Computed values

When Va_{S} (q = 0) (next to 2 Cd and 2 Mg) in MgCd5S3Te3 (No. 6) (relative to the pure elements, supercell of 24 atoms) is calculated with PBE, the formation energy E_f is 2.96 eV.

We ran LDA on a neutral Se-on-Cd antisite (site 2 of 2) in a sheet of Cd2AsPSe6 (30-atom cell, from the pure elements) and found that its formation energy E_f is 2.64 eV.

We ran PBE on H_{i} (q = 0) in rhombohedral Bi (No. 166) (relative to the pure elements, supercell of 32 atoms) and found that its formation energy E_f is 1.00 eV.

When Va_{Ge} (q = 0) (site 2 of 3) in Ge3Si3N8 (No. 6) (relative to the pure elements, supercell of 28 atoms) is calculated with rVV10 (remark: doubtful: it includes the strain energy of another functional's geometry), the formation energy E_f is 7.85 eV.

We ran PET-OMat-S (machine-learned potential) on As_{P} (q = 0) in In2PAs (No. 115) (relative to the pure elements, supercell of 32 atoms) and found that its formation energy E_f is -0.02 eV.

When Va_{Pt} (q = 0) (site 1 of 2) in PtPd2NiSi4 (No. 6) (relative to the pure elements, supercell of 32 atoms) is calculated with PET-OMAD-S (machine-learned potential), the formation energy E_f is 2.42 eV.

We ran PBE on Hg_{Se} (q = 0) in HgCdSeTe (No. 160) (relative to the pure elements, supercell of 28 atoms) and found that its formation energy E_f is 2.52 eV.

When S_{i} (q = 0) in Sn2S3Te (No. 46) (relative to the pure elements, supercell of 24 atoms) is calculated with PBE+D3 (remark: doubtful: it includes the strain energy of another functional's geometry), the formation energy E_f is 0.19 eV.

When Va_{C} (q = 0) (next to 6 Ta) in TiTa2NbC4 (No. 160) (relative to the pure elements, supercell of 32 atoms) is calculated with PBE, the formation energy E_f is 0.50 eV.

We ran PET-OMat-S (machine-learned potential) on Li_{i} (q = 0) in c-BP (in the phosphorus-rich limit, using a cell of 54 atoms) and found that its formation energy E_f is 0.95 eV.

We ran PET-OMat-S (machine-learned potential) on a neutral Hg vacancy (site 3 of 3) in HgS (P63mc) (36-atom cell, S-rich) and found that its formation energy E_f is 1.95 eV.

We ran optB88-vdW on Va_{In} (q = 0) in CuPt-ordered InAlP2 (relative to the pure elements, supercell of 28 atoms) (remark: doubtful: it includes the strain energy of another functional's geometry) and found that its formation energy E_f is 3.53 eV.

We ran SevenNet-0 (machine-learned potential) on Va_{As} (q = 0) (site 1 of 3) in Al5PAs3Sb (No. 160) (relative to the pure elements, supercell of 70 atoms) and found that its formation energy E_f is 3.27 eV.

We ran PBEsol on Va_{B} (q = 0) in w-BAs (in the boron-rich limit, using a cell of 36 atoms) and found that its formation energy E_f is 2.13 eV.

When a neutral Te vacancy (next to 3 Cd and 1 Mg) in MgCdTe2 (R3m) (28-atom cell, from the pure elements) is calculated with SevenNet-l3i5 (machine-learned potential), the formation energy E_f is 2.51 eV.

When a neutral B interstitial in ZrCuSi2 (P4/nmm) (under -1% of biaxial strain in the (001) plane (on the ordered crystal's own axes), 32-atom cell, from the pure elements) is calculated with PET-OMAD-S (machine-learned potential), the formation energy E_f is 0.78 eV.

We ran PBE on Va_{As} (q = 0) in zincblende InAs (No. 216) (in the indium-rich limit, using a cell of 32 atoms) and found that its formation energy E_f is 2.07 eV.

We ran LDA on Va_{Ti} (q = 0) (next to 3 C) in Ti4In2CN (No. 164) (relative to the pure elements, supercell of 32 atoms) (remark: doubtful: it includes the strain energy of another functional's geometry) and found that its formation energy E_f is 5.36 eV.

We ran PBEsol on a neutral Ti vacancy in anatase TiO2 (I41/amd) (30-atom cell, O-rich) and found that its formation energy E_f is 6.38 eV.

We ran PBE on O_{i} (q = 0) in Ta (No. 229) (relative to the pure elements, supercell of 32 atoms) and found that its formation energy E_f is -3.53 eV.

We ran PBE on Va_{Ta} (q = 0) (site 1 of 2) in HfTiTa2Si8 (No. 6) (relative to the pure elements, supercell of 24 atoms) and found that its formation energy E_f is 1.10 eV.

When a neutral N vacancy (site 6 of 6) in In2AlN3 (P3m1) (48-atom cell, from the pure elements) is calculated with r2SCAN, the formation energy E_f is 3.75 eV.

We ran r2SCAN on Ga_{As} (q = 0) in GaAs (No. 166) (in the arsenic-rich limit, using a cell of 28 atoms) and found that its formation energy E_f is 2.14 eV.

We ran MACE-MPA-0 (machine-learned potential) on S_{Sb} (q = 0) (site 2 of 2) in a sheet of GeSb2S4 (relative to the pure elements, supercell of 28 atoms) (remark: doubtful: it includes the strain energy of another functional's geometry) and found that its formation energy E_f is 0.88 eV.